{"formula": "Ba3Lu2Ag2O5Te2", "sg": "I4/mmm", "xc": "SCAN", "magnetization M [Bohr magnetons per atom]": 0.00}
{"formula": "Mn2Fe5OF2", "sg": "P2/m", "xc": "r2SCAN", "calculated band-gap energy [eV]": 0.00}
{"formula": "Rb6Mg5Br2Cl14", "sg": "No. 107", "xc": "a fit to the RPA's screening (on r²SCAN's bands)", "range-separation parameter μ [Å⁻¹]": 1.28}
{"formula": "(110)-oriented ErCl2 surface", "sg": "No. 216", "xc": "r²SCAN+D4", "E_vac − EF [eV]": 2.72}